Q: What does hybrid DFT (HSE06) give for a thin (001)-oriented layer of NbNi3 (thickness of about 14 Å, with substitution of the outermost Nb by Ta)?
A: The E_vac − E_F is 4.44 eV.

Q: What does DFT (r2SCAN) give for the (10-10) surface of ScNi3Ga2 in P63/mmc (10.5 Å film)?
A: The E_vac − E_F is 4.50 eV.

Q: What does DFT (PBEsol) give for rhombohedral Ti2NAs (11-20) in No. 160 (4.7 Å thick film)?
A: The E_vac − E_F is 4.09 eV.

Task: estimate the DFT (r2SCAN) result for rhombohedral MgSc2Pd4Sn (11-20) in No. 166 (11.4 Å thick film).
Answer: E_vac − E_F 3.97 eV

Task: estimate the GAM result for hexagonal TaMo2CN2 (11-20) in No. 187 (8.7 Å thick film).
Answer: E_vac − E_F 4.28 eV

Task: estimate the hybrid DFT (HSE06) result for the (100) surface of MgSc2Au2 in P4/mbm (11.5 Å film).
Answer: E_vac − E_F 3.47 eV

Q: What does HSEsol give for tetragonal CaNi4Sn2 (101) in No. 140 (10.9 Å thick film)?
A: The E_vac − E_F is 3.97 eV.

Task: estimate the DFT (PBEsol) result for monoclinic VNbO4 (110) in No. 15 (8.8 Å thick film).
Answer: E_vac − E_F 4.21 eV